Calculated properties

- MgAs$_{2}$O$_{6}$ (11$\bar{2}$0) (space group P$\bar{3}$1m), 4.8 Å thick layer: SevenNet-l3i5 (machine-learned potential) surface energy 0.98 J m-2
- Ba2Pd6AlSb (space group R-3m), (11-20) surface, 6.8 Å film: HISS (remark: doubtful: it includes the strain energy of another functional's geometry) surface energy 0.81 J m-2
- GaInNAs (11$\bar{2}$0) (space group R3m), 5.6 Å thick layer: PBEsol surface energy 0.51 J m-2
- molybdenum manganese boride MoMn$_{2}$B$_{4}$ (space group Immm), (100) facet, 6.0 Å thick layer: r²SCAN (remark: doubtful: it includes the strain energy of another functional's geometry) surface energy 2.90 J m-2
- titanium aluminum carbide Ti$_{6}$Al$_{2}$C (space group Fm$\bar{3}$m), (111) facet, 14.1 Å thick layer: HSE06 (remark: doubtful: it includes the strain energy of another functional's geometry) surface energy 1.84 J m-2
- lanthanum ruthenium palladium silicide LaRuPdSi$_{2}$ (space group I$\bar{4}$m2), (100) facet, 6.2 Å thick layer: r2SCAN+SOC (remark: doubtful: it includes the strain energy of another functional's geometry) surface energy 1.70 J m-2
- Ta-Ni compound Ta$_{2}$Ni$_{3}$ (space group P4/nmm), (100) facet, 4.7 Å thick layer: BLYP (remark: doubtful: it includes the strain energy of another functional's geometry) surface energy 2.52 J m-2
- thallous fluoride (010) (space group Pmmn), 4.4 Å thick layer: HSE06 surface energy 0.11 J m-2